Calculated properties

Calculations on orthorhombic Fe₅B₂Si in Fmmm with HSE yield a DOS within ~0.4 eV of E_F of 0.285 states/eV per atom, a spin polarisation in the vicinity of the Fermi level of -36.41 % and a largest atomic spin magnetic moment of 2.796 Bohr magnetons.
With optB86b-vdW, we obtain for a neutral S-site vacancy (VS) in trigonal ordered BeZn₂S₀.₅Se₂.₅ in P3m1 (48-atom cell, from the pure elements) (remark: doubtful: it includes the strain energy of another functional's geometry) a defect formation enthalpy ΔH_f of 4.02 eV.
Calculations on monoclinic YP₅(001) in P2₁/m (10.3 Å film) with r²SCAN yield an E_vac − E_F of 3.96 eV.
Calculations on the (110) surface of FeCo2Ni in P4mm (3.5 Å film) with PBEsol+SOC yield a magnetic moment of 1.80 μB per atom.
With r2SCAN+SOC, we obtain for the (100) surface of LaAuAgGe2 in I-4m2 (6.5 Å film) (remark: doubtful: it includes the strain energy of another functional's geometry) a surface formation energy of 1.20 J m-2.
With GGA-PBEsol, we obtain for a slab model of the (110) surface of MgSc₃In₂ (about 8 Å thick, with Ga for the outermost In) a DOS within ~0.2 eV of E_F of 1.301 states/eV per atom.
With GGA-PBEsol, we obtain for orthorhombic MgCd₂SSe₂ in Imm2 a formation energy per atom of -0.82 eV/atom.
With r²SCAN, we obtain for a slab model of the (100) surface of SrMgAg (about 8 Å thick (on the ordered crystal's own axes)) a calculated band gap E_g of 0.00 eV.
Calculations on neutral interstitial Cs (Csᵢ) in tetragonal Cs₃CdCl₅ in I4/mcm (36-atom cell, from the pure elements) with AM05 (remark: doubtful: it includes the strain energy of another functional's geometry) yield a defect formation enthalpy ΔH_f of 0.21 eV.
Calculations on monoclinic ordered Sn₂Ge₀.₅Si₀.₅C in Pm with PET-OMat-S (machine-learned potential) yield a formation energy per atom of 0.56 eV/atom.
With HSE, we obtain for At-site Br (BrAt) in cubic FrAt in Pm3̄m (1 in 16) a substitutional energy of -0.14 eV.
Calculations on Fe-site Ru (RuFe) in trigonal Sr₃HfFe₂O₉ in P3̄m1 (1 in 6) with r²SCAN (remark: doubtful) yield a net spin magnetic moment per cell of 24 Bohr magnetons.
Calculations on a slab model of the (001) surface of TaRh₂ (about 12 Å thick, with Ir for the outermost Rh) with r²SCAN yield an E_vac − E_F of 4.15 eV.
With r²SCAN, we obtain for Sn-site Ga (GaSn) in tetragonal ordered Sn₀.₁Si₀.₉ in I4̄ (1 in 4) (remark: doubtful) a substitutional energy of 0.13 eV.
With TM, we obtain for a neutral Ga-site vacancy (VGa) (site 1 of 2) in tetragonal Zn₃Ga₂Ge₃N₈ in P4̄ (32-atom cell) a calculated electronic gap between occupied and empty levels of 0.000 eV.
Calculations on orthorhombic Mg₂CdS₂Se(010) in Cmc2₁ (7.1 Å film) with HSE yield an EA of 3.34 eV.
Calculations on Sn-site In (InSn) in tetragonal PdAgSn₄ in P4/mmm (1 in 16) with GGA-PBEsol yield a DOS within ~0.4 eV of E_F of 0.433 states/eV per atom.
With r²SCAN, we obtain for Sr2AlInBi4 in Pmma a DOS within ~0.4 eV of E_F of 0.428 states/eV per atom.
With GGA-PBEsol, we obtain for Ga7N2P5 in I-4m2 a shear modulus (VRH average) of 59.06 GPa, a Hill Young's modulus E_H of 148.5 GPa, a stiffness matrix element C11 of 195.3 GPa and a stiffness matrix element C12 of 41.65 GPa.
With HSE, we obtain for Bi substituting for Ge in Sc4Ge2O in I4/mmm (1 in 10) a substitutional energy of 0.42 eV.
With GGA-PBEsol, we obtain for S substituting for N in LaZrNO2 in Pnma (1 in 8) a substitutional energy of 0.63 eV.
Calculations on RbLuO2 in P63/mmc with HSE yield a formation energy per atom of -2.76 eV/atom.
With PET-OMat-S (machine-learned potential), we obtain for tetragonal ZrPd₅In₄(110) in P4/mmm (7.1 Å film) a surface formation energy of 0.81 J m-2.
With BLYP, we obtain for ilmenite-type CaSnO₃(112̄0) (5.5 Å film) (remark: doubtful: it includes the strain energy of another functional's geometry) a surface formation energy of 0.90 J m-2.